Q: What does PBEsol ΔSCF on r2SCAN+rVV10 geometries give for a C atom (in CH4GaO; bonded to 3 H and Ga) of the adsorbed product of the step O-GaMe2* + H2O → O-GaMe(OH)* + CH4 (earlier: GaMe3 binds at O-H and loses Me as CH4) on hydroxylated wurtzite ZnO(0001) (5.6 bridging OH/nm²) (adsorbed at an areal density of 0.92/nm²) (remark: its lab check passed, but had no case like this; the slab has an unscreened polarization field; the slab's own field lowers the top's lines by roughly 0.2 eV against the substrate's; the product may have lower forms)?
A: The binding energy E_b of the carbon 1s level with respect to the vacuum level of the surface without adsorbates (calibrated to one measured line) is 287.62 eV.

Q: What does RPBE give for P1 Ru1 Ti1 (P-62m) (remark: the lattice has imaginary phonons at 295 K in one or more functionals)?
A: The cell length a is 6.293 Å and the c lattice constant is 3.6902 Å.
In experiments on it, a = 6.325, c = 3.542 Å (ordered Fe2P type).

Q: What does HSE06 ΔSCF on r2SCAN+rVV10 geometries give for a surface As atom (bonded to 2 Ga and In, and to O of the adsorbate; 0.6 Å below the adsorbate-free surface's top heavy atom) beside intact adsorbed O3 on In0.5Ga0.5As(110) (clean surface) (adsorbed at an areal density of 0.69/nm²) (remark: its lab check passed, but had no case like this; the alloy is an ordered stand-in; at best metastable, as a reacted form is lower)?
A: The As 3d5/2 binding energy shift relative to the substrate peak is 1.28 eV.

Q: What does PBEsol on r2SCAN geometries give for one impact of a neutral 25 eV Ne atom on H-passivated 2×1 Si(100) surface with each dimer atom capped by a single H (impinging normally, impact parameters 1.92 Å (Si, 1.2 Å below the top) and 0.14 Å (Si, 2.5 Å below the top), slab 0 K, at the peak-force instant for the projectile) (remark: not checked against measurements; one trajectory, not a mean)?
A: The potential energy with respect to the substrate at rest and the projectile at infinite separation is 15.64 eV.

Task: estimate the DFT-PBEsol result for the band of the Si-O stretch of OH bonded to Si (mixed with the motion of the slab's own bonds; Si-O stretch of O bonded to Mo and Si; the higher in wavenumber of 2 such; 4 modes per cell) at the reacting site after the step O-H* + O-MoOCl3* → (O)2MoOCl2* + HCl (earlier: MoOCl4 binds at O-H and loses Cl as HCl) on amorphous SiO2 with 4.1 OH per nm² (1.5 nm² cell) (remark: not checked against measurements; one small patch, and a learned potential made the glass; another conformer than in r2SCAN+rVV10; the product may have lower forms; rough, from few k-points).
Answer: I_IR per cell (in-plane, x + y) 740 km/mol

Q: What does HSE06-D3(BJ)//r2SCAN+rVV10 give for the reaction Hf* + 4 F* + 4 CH3OH(g) → Hf vacancy + Hf(OCH3)4(g) + 4 HF(g) at a top Hf atom (originally bonded to 6 F; already out on the surface, 6.3 Å from its lattice site) on fluorinated (-111) facet of m-HfO2 carrying 18.3 F per square nanometre (rebuilt surface, 1.31 nm² simulation cell) (remark: r2SCAN+rVV10 missed its lab check on which materials etch; the surface has many rebuilt forms, and lower ones may exist; the surface is metastable, as it has a lower form)?
A: The ΔE_overall per atom removed is 4.16 eV.

Q: What does r2SCAN+rVV10 give for the reaction Ni(CO)4 → Ni(CO)3* + CO (neutral ligand's displacement) on hydroxylated α-Al2O3(0001) with 15.3 bridging OH/nm² (A = 1.37 nm² per surface cell)?
A: The R(Ni-O) in the transition-state geometry, new bond is 2.79 Å, the R(Ni-C) in the transition-state geometry, bond broken is 2.57 Å and the lower bound on the magnitude of the imaginary frequency at the transition state is 161 cm^-1.

Q: What does transition-state theory on HSE06-D3(BJ)//r2SCAN+rVV10 give for the reaction N-H* + SiCl4 → N-SiCl3* + HCl (first ligand exchange) on AlN(10-10) with Al-NH2 and N-H surface groups, one on each top Al and N atom (A = 0.93 nm² per surface cell) (remark: r2SCAN+rVV10 missed its lab check on barriers; the products lie above the transition state; the saddle may be that of another motion)?
A: The lg(r/s⁻¹) per free surface site, gas → TS, 1 Torr, 400 °C is 4.3, the log10(k/s⁻¹) from the adsorbed state at 100 °C is 5.8, the log10(k/s⁻¹) from the adsorbed state at 200 °C is 7.2, the log10(k/s⁻¹) from the adsorbed state at 300 °C is 8.2 and the log10(k/s⁻¹) from the adsorbed state at 400 °C is 8.8.

Task: estimate the transition-state theory on r2SCAN+rVV10 result for the reaction SiH2Br2(g) → SiH2Br* + Br* (dissociative adsorption; SiH2Br goes to the Ge rest atom and Br to the Ge adatom) at an adatom and the nearest rest atom (bare Ge and bare Ge) on clean Ge(111)-2×2 with adatoms (1.66 nm² cell) (remark: this method missed its lab check on barriers).
Answer: lg(r/s⁻¹) per free surface site, gas → TS, 1 Torr, 300 °C 1.5, lg(r/s⁻¹) per free surface site, gas → TS, 1 Torr, 400 °C 1.4, lg(r/s⁻¹) per free surface site, gas → TS, 1 Torr, 500 °C 1.3, log10(k/s⁻¹) from the adsorbed state at 300 °C 9.6, log10(k/s⁻¹) from the adsorbed state at 400 °C 9.9 and log10(k/s⁻¹) from the adsorbed state at 500 °C 10.2

Task: estimate the DFT-HSE06 result for an N atom (bonded to 2 Si at 1.71 to 1.72 Å and 1 Ga at 1.94 Å; 2.6 Å from the defect's centre; 1.1 Å into the amorphous Si3N4 from the interface at the Ga face (0001) of GaN) at an N dangling bond (backed by two Si and one Ga) (charge +1; 1.2 Å into the amorphous Si3N4 from the interface at the Ga face (0001) of GaN) in a stack of slab of GaN with Si3N4-covered polar faces (remark: one small model of the interface; its carriers may lie in a trap of the stack's own).
Answer: net charge on N from ground-state IAO population analysis -0.99 e

Q: What does LC-ωPBE-D3(BJ)/SMD//B3LYP-D4 give for the aqueous cleavage of the Si-O bond of SiF3-OSiH3 (a cluster model of SiO2) by F⁻ (1 further explicit water, etchant at 1 mol/L, associative path) (remark: this method missed its lab check; with so few waters the separated reactants lie too high, so the etchant seems too reactive)?
A: The free energy of the pre-reaction complex with respect to the isolated reactants at 25 °C is 28.9 kJ/mol, the Gibbs free energy of the first intermediate (adduct) relative to the separated reactants at 25 °C is -46.9 kJ/mol, the ΔG_TS2 (Si-F bond forming + H transfer, T = 25 °C, relative to the free reactants) is 19.7 kJ/mol, the Gibbs free energy of the second intermediate (adduct) relative to the separated reactants at 25 °C is -52.1 kJ/mol, the ΔG(separated reactants → H-transfer TS3) at 25 °C is 4.4 kJ/mol and the Gibbs energy ΔG at 25 °C of the third intermediate (an adduct) referenced to infinitely separated reactants is -30.0 kJ/mol.

Q: What does ωB97M-V/SMD//B3LYP-D4 give for water-induced rupture of the Si–Si bond in the model SiGe cluster SiF3-Si(SiH3)2GeH3 in aqueous medium (in neat water with 3 additional explicit waters, associative route) (remark: this method missed its lab check)?
A: The gas-phase electronic contribution to the activation free energy at 25 °C is 89.7 kJ/mol, the implicit-solvent correction to the activation free energy at 25 °C is -65.9 kJ/mol, the ZPE part of the Gibbs barrier (25 °C) is 3.4 kJ/mol, the thermal enthalpy contribution to the Gibbs free energy of activation at 25 °C is -1.2 kJ/mol and the entropic component of the activation free energy (−TΔS, 25 °C) is 46.4 kJ/mol.

Q: What does binary-encounter-Bethe (BEB) theory on Hartree-Fock orbitals with an ωB97M-V threshold give for gaseous GaCl2(hmds) (name: (bis(trimethylsilyl)amido)dichlorogallium) (remark: this method missed its lab check)?
A: The total electron ionization (EI) cross-section maximum is 32.7 Å².

Q: What does HSE06 on r2SCAN geometries give for an O atom (bonded to 1 Ga and 3 Zn; 3.29 Å from the defect) at an O vacancy holding one H (charge -1; as H on metal; the missing O was bonded to 2 Ga and 1 Zn; nearest metals Zn at 1.8 Å, Ga at 1.9 Å, Ga at 2.1 Å, Zn at 2.7 Å and Ga at 3.4 Å) in non-crystalline Ga-Zn oxide of metal composition Ga:Zn = 1:2 (remark: such values missed their lab check; a learned potential made the glass; metals trap two of the electrons, and in HSE06 such forms are almost never as stable as charge +1)?
A: The nuclear quadrupole coupling constant C_Q of ¹⁷O is -3.10 MHz.

Task: estimate the HISS result for an In vacancy near the interface of Al2O3 on cation-terminated In0.5Ga0.5As(001) (6.4 Å into the In0.5Ga0.5As from interface 2, the lower cation-terminated (001) face of In0.5Ga0.5As against Al2O3, at a site bonded to 4 As) (remark: one site in one model; a metastable level in HSE06; the defect moves or rebonds away from this site; the same calculation in HSE06 missed its lab check).
Answer: trap energy E_T − E_V for the +3/+2 transition, with respect to the In0.5Ga0.5As valence band 0.80 eV and trap energy E_T − E_V for the 0/-1 transition, with respect to the In0.5Ga0.5As valence band 0.40 eV

Q: What does DFT-r2SCAN give for a Zn atom (bonded to 4 O; 3.60 Å from the defect) at interstitial H (charge +1; as a hydroxyl; nearest metals Ga at 2.4 Å, Zn at 2.6 Å, Ga at 2.7 Å, Zn at 2.9 Å and Ga at 3.1 Å) in amorphous Ga-Zn oxide (Ga:Zn = 1:1) (remark: such values missed their lab check; a learned potential made the glass)?
A: The nuclear quadrupole coupling constant C_Q of ⁶⁷Zn is -20.3 MHz and the quadrupole asymmetry parameter η is 0.70.

Q: What does r2SCAN+rVV10 give for a Cl atom (in ClH2Si; bonded to Si) of reacted SiH2Cl2 (split into ClH2Si (on P) and Cl (on In)) on InP(110) (clean surface) (adsorbed at an areal density of 0.68/nm²) (remark: other products may be lower)?
A: The Cl-Si bond distance is 2.09 Å and the height along the surface normal, measured from the adsorbate-free slab's topmost heavy atom is 1.5 Å.

Task: estimate the PBEsol ΔSCF on HSE06 geometries result for an O atom (bonded to 2 Si at 1.60 to 1.75 Å with an angle of 160°; 3.3 Å from the defect's centre; 0.1 Å into the Si from the Si/SiO2 interface at the channel's upper face) at interstitial H (charge -1; 0.9 Å into the Si from the Si/SiO2 interface at the channel's upper face) in a stack of HfO2/SiO2 bilayer on (001) silicon (remark: atoms' shifts narrowly missed their lab check; one small model of the interface).
Answer: O 1s binding energy shift with respect to the same atom without the defect -1.26 eV, initial-state term of ΔE_B(O 1s) relative to the same atom in the defect-free model -1.02 eV and screening part of the defect-induced O 1s core-level shift (same atom, with vs. without the defect) -0.24 eV

Task: estimate the PBEsol on HSE06 geometries result for the Ca_Ga-Sc_Ga complex in GaN (gallium nitride) (charge 0, spin 1/2, about C1 symmetry, nucleus: Sc with 4 N at 2.01 to 2.08 Å, part of the defect, 4.9 Å from the atom with the most spin) (remark: transition-metal guests' couplings missed their lab check).
Answer: Fermi contact hyperfine coupling of ⁴⁵Sc -0.44 MHz and (A_∥ − a_iso)/2 for the ⁴⁵Sc nucleus 0.09 MHz

Q: What does PBEsol on HSE06 geometries give for vanadium (V, which isn't a vacancy) on In's site in bixbyite In2O3 (Ia-3) (charge 0, spin 1, on the In site with 6 O at a mean 2.19 Å, about C2 symmetry, nucleus: In with 6 O at 2.16 to 2.21 Å, 3.34 Å from the atom with the most spin, mean of 2 alike)?
A: The indium-115 quadrupole coupling constant eQV_zz/h is 161 MHz and the atomic spin population (Voronoi partitioning) is 0.011 electrons.

Task: estimate the harmonic transition-state theory on rev-vdW-DF2 result for the reaction Al(CH3)2(Cp)* → Al(CH3)2* + (Cp)* on Al-terminated θ-CuAl2(001) (remark: this method missed its lab check on barriers; an adsorbate's ring lies on the surface, and has nearly left its metal; DFT didn't follow the whole path).
Answer: lg(k_fwd/s⁻¹) at 200 °C 11.1, lg(k_fwd/s⁻¹) at 300 °C 11.4 and lg(k_fwd/s⁻¹) at 400 °C 11.6

Task: estimate the r2SCAN on HSE06 geometries result for vanadium (V, which isn't a vacancy) on Si's site in beta-Si3N4 (P63/m) (charge -1, spin 1, about Cs symmetry, nucleus: N with 2 Si at 1.68 Å and 1 V at 1.88 Å, 1.88 Å from the atom with the most spin) (remark: in a test radical the isotropic part was over 25% off the all-electron value).
Answer: isotropic part of the nitrogen-14 hyperfine tensor -3.67 MHz and ¹⁴N anisotropic hyperfine constant b (A∥ = a + 2b) 0.28 MHz

Task: estimate the DFT-r2SCAN result for an Al vacancy near the interface of pseudomorphic Al0.5Ga0.5N on GaN(0001) (4.1 Å deep on the Al0.5Ga0.5N side of interface 1 with Ga-polar (0001) GaN, 4 N neighbours) (remark: one site in one model; shallow levels aren't counted; the defect moves or rebonds away from this site).
Answer: energetically favoured charge state with E_F at the top of the GaN valence band 3 e and stable charge state at the CBM of GaN -3 e

Task: estimate the result of a mean-field microkinetic model on rev-vdW-DF2 (worse than guessing on published processes) for thermal ALD of Ni on Ni(111) using NiCp(NO) followed by HCOOH (doses: 10 Pa for 2 s then 100 Pa for 10 s, with 5 s purges) (remark: this model missed its lab check; may miss an oxide, with no Hubbard U; the model has no sink for the precursor's carbon, so any that stays limits growth; no growth of Ni, with solid C favoured; that may be false, as this functional puts deposition too far uphill).
Answer: net Ni growth per cycle at 100 °C 0.014 atoms/nm², net Ni growth per cycle at 200 °C 0.00 atoms/nm² and net Ni growth per cycle at 300 °C 0.0060 atoms/nm²